With DFT (r2SCAN), we obtain for SmPdGa [Pnma] an unscreened Drude plasma energy of 3.46 eV, a minimum Drude plasma frequency over polarization directions of 2.86 eV, an energy of the lowest plasmon mode of 13.25 eV, a −ε′/ε″ (633 nm) of 0.33, a solar energy absorption of an opaque layer of 39 % and a visible transmittance T_vis at a film thickness of 10 nm of 35 %. Calculations on La2Pd4ZnSb3 [P-4m2] with DFT (r2SCAN) yield an unscreened Drude plasma energy of 3.85 eV, a minimum Drude plasma frequency over polarization directions of 3.02 eV, an energy of the lowest plasmon mode of 12.53 eV, a solar energy absorption of an opaque layer of 47 %, a visible transmittance T_vis at a film thickness of 10 nm of 34 % and a hyperbolic spectral bandwidth Δ(ħω) of 0.00 eV. With DFT (r2SCAN), we obtain for TiNb2Sn [P4/mmm] an unscreened Drude plasma energy of 4.15 eV, a minimum Drude plasma frequency over polarization directions of 3.89 eV, an energy of the lowest plasmon mode of 18.36 eV, a solar energy absorption of an opaque layer of 39 %, a visible transmittance T_vis at a film thickness of 10 nm of 16 % and a hyperbolic spectral bandwidth Δ(ħω) of 0.00 eV. Calculations on Sr2Mg2In3 [Cmcm] with DFT (r2SCAN) yield an unscreened Drude plasma energy of 3.19 eV, a minimum Drude plasma frequency over polarization directions of 2.87 eV, an energy of the lowest plasmon mode of 10.59 eV, a solar energy absorption of an opaque layer of 42 %, a visible transmittance T_vis at a film thickness of 10 nm of 19 % and a hyperbolic spectral bandwidth Δ(ħω) of 0.00 eV. With DFT (r2SCAN), we obtain for Zr4N3S [P63/mmc] an unscreened Drude plasma energy of 4.38 eV, a minimum Drude plasma frequency over polarization directions of 3.01 eV, an energy of the lowest plasmon mode of 15.76 eV, a −ε′/ε″ (633 nm) of 0.48, a solar energy absorption of an opaque layer of 31 % and a visible transmittance T_vis at a film thickness of 10 nm of 23 %. Calculations on CaPtSi [P213] with DFT (r2SCAN) yield an unscreened Drude plasma energy of 2.86 eV, an energy of the lowest plasmon mode of 13.36 eV, a solar energy absorption of an opaque layer of 47 %, a visible transmittance T_vis at a film thickness of 10 nm of 25 % and an average interband ε₂ between 800 and 2500 nm of 25. Calculations on Mg4Pd [I41/a] with DFT (r2SCAN) yield an unscreened Drude plasma energy of 5.29 eV, a minimum Drude plasma frequency over polarization directions of 5.05 eV, an energy of the lowest plasmon mode of 10.72 eV, a −ε′/ε″ (633 nm) of 2.4, a solar energy absorption of an opaque layer of 14 % and a visible transmittance T_vis at a film thickness of 10 nm of 31 %. Calculations on SrMgIn11 [C2/m] with DFT (r2SCAN) yield an unscreened Drude plasma energy of 5.48 eV, a minimum Drude plasma frequency over polarization directions of 5.38 eV, an energy of the lowest plasmon mode of 10.89 eV, a −ε′/ε″ (633 nm) of 1.4, a solar energy absorption of an opaque layer of 16 % and a visible transmittance T_vis at a film thickness of 10 nm of 14 %. With DFT (r2SCAN), we obtain for YAu2ZnAl [I-4m2] an unscreened Drude plasma energy of 6.46 eV, a minimum Drude plasma frequency over polarization directions of 5.43 eV, an energy of the lowest plasmon mode of 12.29 eV, a −ε′/ε″ (633 nm) of 1.3, a solar energy absorption of an opaque layer of 31 % and a visible transmittance T_vis at a film thickness of 10 nm of 43 %. Calculations on Yb2MnS4 thiospinel with DFT (r2SCAN) yield an unscreened Drude plasma energy of 0.91 eV, an energy of the lowest plasmon mode of 17.70 eV, a solar energy absorption of an opaque layer of 80 %, a visible transmittance T_vis at a film thickness of 10 nm of 89 % and an average interband ε₂ between 800 and 2500 nm of 7.0. With DFT (r2SCAN), we obtain for FeCo2 [I4/mmm] an unscreened Drude plasma energy of 7.28 eV, a minimum Drude plasma frequency over polarization directions of 7.01 eV, an energy of the lowest plasmon mode of 8.75 eV, a −ε′/ε″ (633 nm) of 0.28, a solar energy absorption of an opaque layer of 35 % and a visible transmittance T_vis at a film thickness of 10 nm of 30 %. Calculations on TiVMoIr [F-43m] with DFT (r2SCAN) yield an unscreened Drude plasma energy of 2.89 eV, an energy of the lowest plasmon mode of 13.94 eV, a −ε′/ε″ (633 nm) of 0.08, a solar energy absorption of an opaque layer of 35 %, a visible transmittance T_vis at a film thickness of 10 nm of 12 % and an average interband ε₂ between 800 and 2500 nm of 56.